Crystal & Symmetry & Theory & Result \\
\hline
Rb2Na2P2Se6 & C2/m & r²SCAN+rVV10 & conduction-band effective mass 0.82 m_e \\
K2VBr5 & C2 & r²SCAN+U+rVV10 & electron effective mass along the b axis 7.8 m_e \\
La2IrIn & P4/mmm & DFT (r2SCAN) & ΔHf -0.65 eV/atom \\
Ba4FePu3O12 & P-1 & r²SCAN+U & per-atom electron population of the occupied Pu(5f) states 4.8; DOS-weighted average of E − E_VBM over occupied Pu 5f states -1.67 eV; per-atom electron population of the occupied O(2p) states 4.9; DOS-weighted average of E − E_VBM over occupied O 2p states -2.87 eV \\